Simulation summary

Lu3InGaN5 (space group Imm2, #44) was studied in r²SCAN, where its volume equals 12.5 Å³/atom.
Within optB88-vdW, RbBaSrTlI6 (space group R3, #146) is found to have a volume of 50.8 Å³/atom.
ordered Sn0.5Ge0.5 (space group P-6m2, #187) was studied in PBEsol, where its volume equals 28.5 Å³/atom.
ordered Mg0.5Cd0.5Sc (space group Fm-3m, #225) was studied in SevenNet-l3i5 (machine-learned potential), where its volume equals 22.6 Å³/atom.